Simulation summary

Within r2SCAN+rVV10, the etch step (*O)2SiF2 + HF(g) + H2O(g) → (*O)SiF3 + *OH + H2O(g) (HF breaking the Si-O back bond, with H2O as the proton's relay; once the site has reacted with 1 HF) on a-SiO₂ slab carrying 1.4 free OH per nm² of surface (at the silicon atom that originally has 1.58 and 1.58 Å Si-F bonds and 1.59 and 1.60 Å Si-O bonds, losing the 1.60 Å bond, 1.45 nm² per cell) (remark: one patch of a glass that a learned potential made; one site of one small amorphous model; the saddle covers only a later part of the step; the saddle may be that of another motion; the surface is metastable, as it has a lower form) is found to have a ZPE correction to the activation energy from the adsorbed state of -0.01 eV and a zero-point energy difference, transition state minus isolated reactants of 0.15 eV. The reaction Si3H8(g) → SiH(SiH3)2* + H* (dissociative adsorption) at two neighbouring atoms of a step's edge (bare Si and bare Si) on otherwise hydrogen-covered silicon (001)-(2×1) surface with SB steps in the nonrebonded configuration (A = 4.73 nm² per surface cell) was studied in r2SCAN+rVV10 (remark: its electronic state is in doubt), where its zero-point energy correction to the activation energy from the adsorbed state equals -0.10 eV and its zero-point vibrational contribution to the energy of the activated complex, relative to the separated reactants equals -0.08 eV.